{"compound": "IrCu", "space_group": "P4mm", "method": "DFT (LDA)", "DOS within ~0.2 eV of EF [states/eV per atom]": 0.963}